Task: estimate the DFT-PBEsol result for Mo substituting for Al in Zr3AlC2 MAX phase in P63/mmc (1 in 6).
Answer: density of states within about 0.4 eV of the Fermi level 0.359 states/eV per atom

Task: estimate the PET-OMat-S (machine-learned potential) result for trigonal Co1 Cu2 Ni2 in No. 164.
Answer: bulk modulus 173 GPa

Task: estimate the DFT (LDA) result for the (11-20) surface of trigonal C2 Nb3 P2 Ti1 in No. 156 (6.5 Å film) (remark: doubtful: it includes the strain energy of another functional's geometry).
Answer: surface energy 2.99 J/m²

Task: estimate the DFT (LDA) result for monoclinic GeO2 in P21/c.
Answer: calculated band gap 2.16 eV
Experiment gives GeO2 (rutile, P42/mnm) a band gap of 4.68 eV.